LiCrS2 in P-3m1; DFT-r2SCAN; highest lattice vibrational frequency: 437 cm⁻¹; first moment of the normalized phonon density of states: 254 cm⁻¹; Debye temp. (from avg. phonon frequency): 487 K; widest gap in the phonon density of states: 0 cm⁻¹; E_ZPE: 47.2 meV/atom; specific isochoric heat capacity cv at T = 298 K: 0.711 J/g·K
tetragonal Ba9Ge4O in I4/m, no. 87; DFT-r2SCAN; highest lattice vibrational frequency: 266 cm⁻¹; maximum longitudinal phonon frequency at the Gamma point: 238 cm⁻¹; first moment of the normalized phonon density of states: 90 cm⁻¹; Debye temp. (from avg. phonon frequency): 172 K; widest gap in the phonon density of states: 34 cm⁻¹; E_ZPE: 16.7 meV/atom
monoclinic Cu2ZnSiTe3S in Cm, no. 8; DFT-r2SCAN; highest lattice vibrational frequency: 436 cm⁻¹; maximum longitudinal phonon frequency at the Gamma point: 436 cm⁻¹; first moment of the normalized phonon density of states: 165 cm⁻¹; Debye temp. (from avg. phonon frequency): 316 K; widest gap in the phonon density of states: 61 cm⁻¹; E_ZPE: 30.7 meV/atom
tetragonal V3Te2 in I4/mmm, no. 139; r²SCAN+rVV10; highest lattice vibrational frequency: 300 cm⁻¹; first moment of the normalized phonon density of states: 160 cm⁻¹; Debye temp. (from avg. phonon frequency): 306 K; widest gap in the phonon density of states: 53 cm⁻¹; E_ZPE: 29.7 meV/atom; specific isochoric heat capacity cv at T = 298 K: 0.289 J/g·K
cubic Mg6Ni16As7 in Fm-3m, no. 225; DFT-r2SCAN; highest lattice vibrational frequency: 307 cm⁻¹; first moment of the normalized phonon density of states: 183 cm⁻¹; Debye temp. (from avg. phonon frequency): 351 K; widest gap in the phonon density of states: 0 cm⁻¹; E_ZPE: 34.1 meV/atom; specific isochoric heat capacity cv at T = 298 K: 0.418 J/g·K
monoclinic La2MnGaO6 in P21/c, no. 14; r²SCAN+U; highest lattice vibrational frequency: 697 cm⁻¹; first moment of the normalized phonon density of states: 311 cm⁻¹; Debye temp. (from avg. phonon frequency): 597 K; widest gap in the phonon density of states: 0 cm⁻¹; E_ZPE: 57.9 meV/atom; specific isochoric heat capacity cv at T = 298 K: 0.405 J/g·K
orthorhombic RbDy2CuSe4 in Cmcm, no. 63; r²SCAN+rVV10; highest lattice vibrational frequency: 217 cm⁻¹; maximum longitudinal phonon frequency at the Gamma point: 217 cm⁻¹; first moment of the normalized phonon density of states: 123 cm⁻¹; Debye temp. (from avg. phonon frequency): 236 K; widest gap in the phonon density of states: 0 cm⁻¹; E_ZPE: 22.8 meV/atom
MgMn2(PO4)2 in P-1; r²SCAN+U; highest lattice vibrational frequency: 1135 cm⁻¹; maximum longitudinal phonon frequency at the Gamma point: 1135 cm⁻¹; first moment of the normalized phonon density of states: 465 cm⁻¹; Debye temp. (from avg. phonon frequency): 893 K; widest gap in the phonon density of states: 271 cm⁻¹; E_ZPE: 86.5 meV/atom
rhombohedral Ba8Te4Se3S in R-3m, no. 166; r²SCAN+rVV10; highest lattice vibrational frequency: 182 cm⁻¹; maximum longitudinal phonon frequency at the Gamma point: 182 cm⁻¹; first moment of the normalized phonon density of states: 93 cm⁻¹; Debye temp. (from avg. phonon frequency): 179 K; widest gap in the phonon density of states: 0 cm⁻¹; E_ZPE: 17.3 meV/atom
monoclinic InGa2Sb3 in Cc, no. 9; r²SCAN+rVV10; highest lattice vibrational frequency: 226 cm⁻¹; maximum longitudinal phonon frequency at the Gamma point: 226 cm⁻¹; first moment of the normalized phonon density of states: 137 cm⁻¹; Debye temp. (from avg. phonon frequency): 263 K; widest gap in the phonon density of states: 7 cm⁻¹; E_ZPE: 25.5 meV/atom
tetragonal Cu2MnHfS4 in I-42m, no. 121; DFT-r2SCAN; highest lattice vibrational frequency: 375 cm⁻¹; first moment of the normalized phonon density of states: 193 cm⁻¹; Debye temp. (from avg. phonon frequency): 371 K; widest gap in the phonon density of states: 82 cm⁻¹; E_ZPE: 36.0 meV/atom; specific isochoric heat capacity cv at T = 298 K: 0.372 J/g·K
wollastonite (monocalcium silicate) in P-1, no. 2; DFT-r2SCAN; highest lattice vibrational frequency: 1135 cm⁻¹; maximum longitudinal phonon frequency at the Gamma point: 1135 cm⁻¹; first moment of the normalized phonon density of states: 458 cm⁻¹; Debye temp. (from avg. phonon frequency): 879 K; widest gap in the phonon density of states: 151 cm⁻¹; E_ZPE: 85.2 meV/atom [measured: Debye temperature = 594 K (wollastonite, from elastic constants)]
SnS2 in R-3m; r²SCAN+rVV10; highest lattice vibrational frequency: 362 cm⁻¹; first moment of the normalized phonon density of states: 213 cm⁻¹; Debye temp. (from avg. phonon frequency): 408 K; widest gap in the phonon density of states: 11 cm⁻¹; E_ZPE: 39.5 meV/atom; specific isochoric heat capacity cv at T = 298 K: 0.370 J/g·K
tetragonal BaGa4Sb2O12 in I4/m, no. 87; DFT-r2SCAN; highest lattice vibrational frequency: 791 cm⁻¹; first moment of the normalized phonon density of states: 381 cm⁻¹; Debye temp. (from avg. phonon frequency): 731 K; widest gap in the phonon density of states: 12 cm⁻¹; E_ZPE: 70.8 meV/atom; specific isochoric heat capacity cv at T = 298 K: 0.412 J/g·K
orthorhombic Bi2ZrF11 in Ibam, no. 72; DFT-r2SCAN (remark: has imaginary modes; may be too low, without LO-TO splitting); highest lattice vibrational frequency: 574 cm⁻¹
alpha-Sn in Fd-3m; DFT-r2SCAN; highest lattice vibrational frequency: 189 cm⁻¹; first moment of the normalized phonon density of states: 121 cm⁻¹; Debye temp. (from avg. phonon frequency): 233 K; widest gap in the phonon density of states: 0 cm⁻¹; E_ZPE: 22.5 meV/atom; specific isochoric heat capacity cv at T = 298 K: 0.203 J/g·K [measured: Debye temperature = 210 K (gray, calorimetric, low-temperature limit)]